{"compound": "freestanding (001)-oriented nonpolar Pbcn ZrO₂ thin film with a thickness of 6 cation layers", "system": "indices defined for lattice constants 5.0, 5.6, 5.2 Å, nothing adsorbed", "method": "HSE06 on r2SCAN+rVV10 geometries", "remark": "not checked against measurements; the Pbcn crystal isn't quite a minimum; the film left that phase as it relaxed, and what it became depends on the search", "surface excess energy per unit area relative to the parent crystal, averaged over both sides [J m-2]": 1.506, "ΔE vs. bulk monoclinic (P21/c) [meV per cation]": 554.4, "unsigned vacuum potential jump ΔV_vac between opposite faces [eV]": 0.00}
{"compound": "free-standing (001) slab of polar orthorhombic (Pca21) Hf₀.₅Zr₀.₅O₂ with 6 cation layers", "system": "polar axis c, Hf and Zr in alternate planes, at -3% biaxial strain, bare, faces named by its polarization as cut", "method": "LDA on r2SCAN+rVV10 geometries", "remark": "not checked against measurements; the film left that phase as it relaxed, and what it became depends on the search", "slab excess energy over the equally strained bulk, divided by the combined area of both faces [J m-2]": 1.755, "relative energy (unstrained monoclinic P21/c bulk taken as zero) [meV per cation]": 541.2, "electron potential energy in vacuum outside the positive polar surface minus that outside the negative one [eV]": 0.00}
{"compound": "substrate-free film of 5 cation planes cleaved parallel to (111) from a rhombohedral HfO₂ crystal (R3)", "system": "indexed on a 5.1 × 5.1 × 5.1 Å cell, at -1.5% biaxial strain, bare, faces named by its polarization as cut", "method": "LDA on r2SCAN+rVV10 geometries", "remark": "not checked against measurements; the film left that phase as it relaxed, and what it became depends on the search", "slab excess energy over the equally strained bulk, divided by the combined area of both faces [J m-2]": 1.068, "relative energy (unstrained monoclinic P21/c bulk taken as zero) [meV per cation]": 464.2, "electron potential energy in vacuum outside the positive polar surface minus that outside the negative one [eV]": 0.00}